First-principles data

1. In4Sn4Bi3Sb in P3m1, #156: HSE06 (remark: doubtful: it includes the strain energy of another functional's geometry) E_f 0.06 eV atom⁻¹
2. PdAu12In6(0001) surface in R-3, #148, 8.0 Å thick film: optB88-vdW (remark: doubtful: it includes the strain energy of another functional's geometry) E_surf 0.64 J m-2
3. Zr2AgAl2(1 0 0) surface in P4/mbm, #127, 6.6 Å thick film: r²SCAN+SOC density of states N(E) averaged over approximately E_F ± 0.2 eV 1.003 states/eV per atom
4. PtAg2 in P2/m, (100) surface, 13.9 Å film: PBEsol work function 4.94 eV
5. Bi2SO6 in C2/c, #15: DD-RSH-CAM+SOC theoretical maximum bandgap in the neighbourhood of the Fermi energy 4.272 eV, theoretical occupied-unoccupied gap 4.272 eV
6. Fr2AgAuCl6 in I4/mmm, #139: PBEsol compression modulus 17 GPa
7. Hf2V3Pt in R-3m, #166, neutral Pt on the Hf site, periodic cell with 24 atoms: PBEsol+DMFT largest persistent d-electron local moment in the paramagnet 0.387 μB, max. instantaneous d moment 1.958 μB
8. W3Al8, (100) film, about 13 Å thick ({320} on the underlying tetragonal axes), with Ti for the outermost Al: PBEsol theoretical E_g 0.00 eV